Computed values

Task: estimate the r2SCAN+D4 result for AlFO [Pmmn].
Answer: ΔH_f -3.52 eV atom⁻¹

Task: estimate the r2SCAN result for CaSc₂Si₂Th [P2₁/m].
Answer: ΔH_f -0.59 eV atom⁻¹

Experiment gives AlO3Y (perovskite, Pnma) a formation enthalpy of -1813.4 kJ/mol (298 K).
Q: What does r2SCAN give for AlO₃Y [Cmcm]?
A: The ΔH_f is -3.51 eV atom⁻¹.

Q: What does r2SCAN give for EuNi2Si2 [I4/mmm]?
A: The ΔH_f is -0.69 eV atom⁻¹.

Task: estimate the r2SCAN+rVV10 result for Na₂Te₃Th [C2/m].
Answer: ΔH_f -1.35 eV atom⁻¹

Task: estimate the r2SCAN+rVV10 result for Mo₂N₃ [P-3m1].
Answer: ΔH_f -0.44 eV atom⁻¹

Task: estimate the PBE result for B₂RuY [Pnma].
Answer: ΔH_f -0.60 eV atom⁻¹

Task: estimate the r2SCAN+rVV10 result for F₆H₃Rh [R-3].
Answer: ΔH_f -1.69 eV atom⁻¹

Q: What does r2SCAN give for PbPd₂Tb₂ [P4/mbm]?
A: The ΔH_f is -0.92 eV atom⁻¹.

Task: estimate the r2SCAN result for Ga₂Zr [I4₁/amd].
Answer: ΔH_f -0.61 eV atom⁻¹

Task: estimate the r2SCAN result for PbS₂Ta [P6₃/mmc].
Answer: ΔH_f -1.01 eV atom⁻¹

Q: What does r2SCAN give for GdPt₃ [P6₃/mmc]?
A: The ΔH_f is -0.98 eV atom⁻¹.

Q: What does r2SCAN+rVV10 give for ClInO [P4/nmm]?
A: The ΔH_f is -1.54 eV atom⁻¹.

Task: estimate the r2SCAN result for AuCaPb [Pnma].
Answer: ΔH_f -0.67 eV atom⁻¹

Task: estimate the HSE06+D3 result for CuGaI4 [I-4].
Answer: ΔH_f -0.48 eV atom⁻¹

Q: What does PBEsol give for BrCa₃Cl₂P [P4/mmm]?
A: The ΔH_f is -1.98 eV atom⁻¹.